{"compound": "In5NAs3Sb", "space_group": "R3m", "system": "at 2 GPa", "method": "DFT (r2SCAN)", "remark": "without LO-TO splitting", "highest zone-center phonon [cm-1]": 519}